Simulation summary

r²SCAN predicts that BiNiTi3 (P21/m) has a maximum ρλ over the transport axes of 67.3 ×10⁻¹⁶ Ω m².
r²SCAN gives MoNb5Ta2 (I4/mmm) a maximum ρλ over the transport axes of 6.99 ×10⁻¹⁶ Ω m².
r²SCAN gives Ag5Pt5Ca2 (Pmmm) a maximum ρλ over the transport axes of 19.0 ×10⁻¹⁶ Ω m².
r²SCAN predicts that Ga5Ir2Ba2 (P4/mmm) has a maximum ρλ over the transport axes of 53.6 ×10⁻¹⁶ Ω m².
r²SCAN predicts that IrNiTi2 (Fmmm) has a maximum ρλ over the transport axes of 11.3 ×10⁻¹⁶ Ω m².
r²SCAN gives ZnAuLaGe2 (I-4m2) a maximum ρλ over the transport axes of 30.4 ×10⁻¹⁶ Ω m².
r²SCAN predicts that Al4Ni15Mo (P4/mmm) has a maximum ρλ over the transport axes of 76.5 ×10⁻¹⁶ Ω m² and a transport spin polarization of 14 %.
r²SCAN gives Pd6HfLa (P4/mmm) a maximum ρλ over the transport axes of 34.0 ×10⁻¹⁶ Ω m².
r²SCAN gives AlCuNi (Cmcm) a maximum ρλ over the transport axes of 15.1 ×10⁻¹⁶ Ω m².
r²SCAN predicts that Zn3Au4Sc (P4/mmm) has a maximum ρλ over the transport axes of 11.0 ×10⁻¹⁶ Ω m².
r²SCAN gives YMg5Ir2 (Immm) a maximum ρλ over the transport axes of 22.9 ×10⁻¹⁶ Ω m².
r²SCAN predicts that CuPdLaGe2 (P4/nmm) has a maximum ρλ over the transport axes of 22.7 ×10⁻¹⁶ Ω m².
r²SCAN gives Al2Pt2Sc (P21/m) a maximum ρλ over the transport axes of 55.3 ×10⁻¹⁶ Ω m².
r²SCAN gives Zr4FeCoP2 (Pm) a maximum ρλ over the transport axes of 55.1 ×10⁻¹⁶ Ω m².
r²SCAN predicts that PtLaSr (P4/mmm) has a maximum ρλ over the transport axes of 28.4 ×10⁻¹⁶ Ω m².
r²SCAN predicts that Mg2Ca4Sr (Cmmm) has a maximum ρλ over the transport axes of 22.8 ×10⁻¹⁶ Ω m².
r²SCAN gives HoNiC2 (Amm2) a maximum ρλ over the transport axes of 60.9 ×10⁻¹⁶ Ω m².
r²SCAN gives CoPtGa2 (P4/mmm) a maximum ρλ over the transport axes of 13.3 ×10⁻¹⁶ Ω m² and a transport spin polarization of 42 %.
r²SCAN predicts that Sc3Y2Si4 (P21/c) has a maximum ρλ over the transport axes of 41.4 ×10⁻¹⁶ Ω m².
r²SCAN gives LaY2ScS4 (P2/m) a maximum ρλ over the transport axes of 12.3 ×10⁻¹⁶ Ω m².
r²SCAN predicts that Mg2LaBa (P4/mmm) has a maximum ρλ over the transport axes of 29.0 ×10⁻¹⁶ Ω m² and a transport spin polarization of -14 %.
r2SCAN+rVV10 gives La4PTe2Se (P2/m) a maximum ρλ over the transport axes of 41.4 ×10⁻¹⁶ Ω m².
r²SCAN predicts that SnScY2C (P4/mmm) has a maximum ρλ over the transport axes of 22.8 ×10⁻¹⁶ Ω m².
r²SCAN gives AlMoV (Cmcm) a maximum ρλ over the transport axes of 18.2 ×10⁻¹⁶ Ω m².